DFT results

[optB88-vdW//rev-vdW-DF2] an adlayer of NH2 on Ru(10-11), 0.93 nm² cell: mean formation energy per adsorbate at 15.1 per nm², against NH3(g) and H2(g) = 0.02 eV